Computed values

crystal	system	method	remark	lg θ_eq for molecular adsorption at 250 °C, with no reactions considered
amorphous SiO2 with 4.1 OH per nm²	tricarbonyl(trimethylenemethane)ruthenium adsorbed on a full inhibitor layer of trimethoxy(phenyl)silane (bound by SiPh(OMe)3 + H* → SiC8H11O2* + CH4O; 2.1 per nm²), less one molecule per cell,, 1.45 nm² cell, gas at 10 Pa	transition-state theory on r²SCAN+rVV10	not checked against measurements; one patch of a glass that a learned potential made; the reference layer relaxed to a lower form; the slab has a lower form; with estimated vibrations	-6.9